formula; symmetry; system; theory; remark; result
CNH adsorbed on the Si-terminated C54 TiSi2(111) surface; -; -; RPBE//rev-vdW-DF2; "the same calculation in rev-vdW-DF2 missed its lab check; the surface itself rearranges"; reaction energy to form it from the gases CH4, NH3 and H2 2.96 eV
hydroxylated alpha-Al2O3 (0001) surface with 15.3 bridging OH groups per square nanometre; -; reaction O-H* + RuCp2 → O-Ru(C5H5)* + CpH (first ligand exchange), 1.37 nm² supercell; transition-state theory on r2SCAN+rVV10; "this method missed its lab check on barriers; a lower path may exist"; "log10[k(100 °C)/s⁻¹], starting from the adsorbed state -33.5; log10[k(200 °C)/s⁻¹], starting from the adsorbed state -23.7; log10[k(300 °C)/s⁻¹], starting from the adsorbed state -17.3; log10[k(400 °C)/s⁻¹], starting from the adsorbed state -12.8"
tetragonal CdPPt5; #123; crystal structure from r2SCAN; HSE06 + Boltzmann transport with a constant mean free path; the same calculation in r2SCAN missed its lab check; "Hall carrier density at 295 K from the absolute value of the average Hall coefficient 1.64 ×10²² cm⁻³; μ_Hall/ℓ (T = 295 K, MFP ℓ in nm) 2.30 cm2/V·s"
α-cristobalite SiO2(101) with 4.9 Q³ silanols/nm²; -; "surface O atom (bonded to Si, and to Hf of the adsorbate; 0.3 Å below the adsorbate-free surface's top heavy atom) beside the adsorbed product of the step Hf-O-H* + SiH(NMe2)3 → Hf-O-SiH(NMe2)2* + HNMe2 (earlier: HfCl4 binds at O-H and loses Cl as HCl, then H2O replaces the grafted group's Cl with OH, releasing HCl (three times)), surface coverage 0.61 nm⁻²"; r2SCAN+rVV10; the product may have lower forms; "O–Si bond length 1.60 Å; O–Hf(ads) bond length 1.96 Å"
Si(100)-(2×1):H (one H on each dimer atom) with 3.4 H per nm² replaced by I; -; 1.18 nm² supercell; r2SCAN+rVV10; from a provisional projection; "mean I-Si ICOHP for added iodine bonded to 1 Si -5.39 eV; ⟨ICOBI⟩(I–Si), added I, CN_Si = 1 0.94"
dissociation step *Ti(HF)(NH)F → *Ti(NH)F + *HF on the (100) facet of TiN terminated by both N and Ti; -; -; harmonic transition-state theory on rev-vdW-DF2; "this method missed its lab check on barriers; freeing the products takes more than this barrier; a reactant or product has no intact minimum"; "log10(k1/s⁻¹), forward step, T = 200 °C 10.7; log10(k1/s⁻¹), forward step, T = 300 °C 11.1; log10(k1/s⁻¹), forward step, T = 400 °C 11.4"
the gas-phase dissociative electron attachment e⁻ + GaMe2I → GaMeI⁻ + CH3; -; -; PBE0-D3(BJ)//ωB97X-D3(BJ); not checked against measurements; 0 K thermochemical threshold energy 1.04 eV
gaseous Co(C2Me2)(CO)(NO); -; name: (2-butyne)(carbonyl)(nitrosyl)cobalt; ωB97M-V without VV10//ωB97X-D3(BJ); "not checked against measurements; spin-contaminated"; electronic contribution to the mean static polarizability 16.6 Å^3